Calculated properties

r²SCAN+rVV10 predicts that Li2TiCl6 [R-3] has a net spin moment of 0.00 Bohr magnetons per atom.

r²SCAN gives CdZn₂GeAs₂S₂ [I-4m2] a net spin moment of 0.00 Bohr magnetons per atom.